Simulation summary

compound  symmetry  system  theory  result
Ge5Si4C  R3m  -  PET-OMat-S (machine-learned potential)  B0 78 GPa
GeNbRu  P-6m2  -  r2SCAN  formation energy from the elements -0.4 eV atom⁻¹
Ba2S3Sr  Immm  -  r2SCAN  harmonic mean of the directional hole effective masses 0.613 mₑ
WC-type niobium nitride  -  Pd-on-Nb substitution, 1/18 substitution  r2SCAN  substitution energy E_sub 4.2 eV